Computed values

LaHfCo6B4 (Pmmm) by DFT-r2SCAN => La 5d partial density of states at the Fermi level per eV per La atom 0.11, La 4f partial density of states at the Fermi level per eV per La atom 0.029, Hf 5d partial density of states at the Fermi level per eV per Hf atom 0.57, Co 3d partial density of states at the Fermi level per eV per Co atom 0.22, B 2p partial density of states at the Fermi level per eV per B atom 0.083
Sc5SbAs4 (I4/m) by DFT-r2SCAN => C16 17.4 GPa
Ti3Pd2Zn (P4mm) by DFT-r2SCAN => unscreened plasma frequency 3.44 eV, rms band velocity at the Fermi level 3.30 ×10⁵ m/s, ρ0λ product 14.4 ×10⁻¹⁶ Ω m², lowest free-carrier plasma energy 2.79 eV, ωp,max 3.72 eV, product of bulk resistivity and mean free path (ρ0λ) along the optimal axis 12.4 ×10⁻¹⁶ Ω m²
Fe2PtCu (I4/mmm) by DFT-r2SCAN => optical reflectivity R at 450 nm 51 %, optical reflectivity R at 550 nm 62 %, optical reflectivity R at 633 nm 64 %, optical reflectivity R at 650 nm 64 %
Ba9Pt2Au4 (P-3c1) by DFT-r2SCAN => formation enthalpy -0.7 eV atom⁻¹
BaPaZnP3 (P2_1/m) by r²SCAN+rVV10 => principal EFG component Vzz at the Ba site -3.37 ×10²¹ V/m², EFG asymmetry parameter η at the Ba site 0.08, Ba quadrupolar coupling constant CQ (absolute value) 19.2 MHz, max. NQR freq. (Ba) 9.62 MHz, principal EFG component Vzz at the Pa site 17.4 ×10²¹ V/m², EFG asymmetry parameter η at the Pa site 0.25
V11Rh (Immm) by DFT-r2SCAN => lightness in the CIE L*a*b* color space 80, redness (a*) 1, b* coordinate in CIELAB colour space 3, C* 3
CsRbSrI4 (I4mm) by DFT-HSE06 => theoretical lowest direct bandgap 4.71 eV, theoretical band gap with SOC 4.39 eV, theoretical lowest direct bandgap including spin-orbit interaction 4.39 eV
C16H16CuN2O10 (P-1) by r²SCAN+rVV10 => number of electrons in occupied 2p states per N atom 1.8, occupied N 2p band center relative to the valence band maximum -8.61 eV, number of electrons in occupied 1s states per H atom 0.6, occupied H 1s band center relative to the valence band maximum -5.74 eV, number of electrons in occupied 3d states per Cu atom 9.2, occupied Cu 3d band center relative to the valence band maximum -2.16 eV
AgZrF5 (Immm) by GW (G0W0 from r²SCAN) => theoretical energy gap 6.6 eV
TaFe4Ga (F-43m) by DFT-r2SCAN => formation enthalpy -0.1 eV atom⁻¹
Rb2CrI6 (Fm-3m) by r²SCAN+U+rVV10 => Fermi-level density of states g(EF) in the presence of SOC 0.86 per eV per atom